| formula | method | remark | result |
|---|---|---|---|
| freestanding 2H-phase WSe2 monolayer with one Se atom replaced by N under 4% in-plane biaxial tension | r2SCAN+rVV10 | not checked against measurements | E_f(q = 0), N2 gas and solid Se references 1.53 eV |
| free-standing single layer of 2H-MoS2 with one Mo atom removed | HSE06 | not checked against measurements | defect formation energy in the neutral charge state, with the Mo chemical potential set by bcc Mo 8.03 eV; formation energy of the neutral defect under Mo-rich conditions 8.03 eV; formation energy of the neutral defect under S-rich conditions 5.11 eV |
| substitutional H on the S site in freestanding 2H-WS2 monolayer | rev-vdW-DF2 | a lower bound, as the guest's own compounds aren't counted; not checked against measurements | formation energy of the neutral defect under W-rich conditions, with μ_H referenced to H2 gas 1.64 eV; formation energy of the neutral defect under S-rich conditions, with μ_H referenced to H2 gas 2.89 eV |
| OH occupying one S site in an unsupported 1T-phase ZrS2 monolayer | r2SCAN+rVV10 | depends on the cell's size; a lower bound, as the guest's own compounds aren't counted; not checked against measurements | formation energy of the defect in its neutral state, Zr-rich, with O from O2 gas and H from H2 gas -4.46 eV; formation energy of the defect in its neutral state, S-rich, with O from O2 gas and H from H2 gas -1.86 eV |
| Te-for-Se substitution in a freestanding monolayer of InSe | HSE06 | a lower bound, as the guest's own compounds aren't counted; not checked against measurements | neutral defect formation energy under In-rich conditions, with μ_Te referenced to solid Te -0.86 eV; neutral defect formation energy under Se-rich conditions, with μ_Te referenced to solid Te 0.43 eV |
| W atom occupying the B lattice site of a freestanding h-BN single layer | r2SCAN+rVV10 | depends on the cell's size; not checked against measurements | ΔE_f(D⁰) with bcc W and α-B reservoirs 7.91 eV |
| P on As's site in free-standing monolayer arsenene (buckled honeycomb) | HSE06 | not checked against measurements | formation energy when neutral (from black P and solid As) 0.13 eV; formation energy when neutral (with As from the monolayer itself and the rest from the elements) 0.10 eV |
| Te-for-S substitution in a freestanding monolayer of GaS | HSE06 | a lower bound, as the guest's own compounds aren't counted; not checked against measurements | neutral defect formation energy under Ga-rich conditions, with μ_Te referenced to solid Te -0.71 eV; neutral defect formation energy under S-rich conditions, with μ_Te referenced to solid Te 0.84 eV |
| substitutional Ni on the Mo site in freestanding 2H-MoTe2 monolayer | rev-vdW-DF2 | a lower bound, as the guest's own compounds aren't counted; not checked against measurements | formation energy in charge state 0, Mo-rich conditions, with Ni in equilibrium with fcc Ni 2.17 eV; formation energy in charge state 0, Te-rich conditions, with Ni in equilibrium with fcc Ni 1.64 eV |
| vacancy on an inner site of S in free-standing monolayer TiS3 | r2SCAN+rVV10 | depends on the cell's size; the same atoms are lower as another defect; not checked against measurements | E_f^0 referenced to α-sulfur 2.62 eV; formation energy of the neutral defect under Ti-rich conditions 1.13 eV; formation energy of the neutral defect under S-rich conditions 2.62 eV |
| Al on Se's site in free-standing monolayer 2H-MoSe2 | HSE06 | not checked against measurements | formation energy when neutral (from fcc Al and solid Se) 3.30 eV |
| isolated Au adatom on an unsupported 1T-PtSe2 monolayer | rev-vdW-DF2 | not checked against measurements | zero-charge defect formation energy, bulk fcc gold reservoir 1.91 eV |
| isolated F adatom on an unsupported 1T-PtS2 monolayer | r2SCAN+rVV10 | not checked against measurements | E_f(q = 0), F2 gas reference -0.94 eV |
| an adatom of Ti on free-standing monolayer PdSe2 (pentagonal) | HSE06 | a hybrid suits the metal reservoir poorly; not checked against measurements | E_f (q = 0) vs. hcp Ti -0.25 eV |
| Nb-for-Mo substitution in a freestanding monolayer of MoSi2N4 | HSE06 | not checked against measurements | neutral formation energy from bcc Nb and bcc Mo -0.26 eV |
| Ga-for-Se substitution in a freestanding monolayer of GaSe | HSE06 | not checked against measurements | neutral formation energy referenced to solid Ga and solid Se 3.39 eV; formation energy of the neutral defect under Ga-rich conditions 1.97 eV; formation energy of the neutral defect under Se-rich conditions 4.81 eV |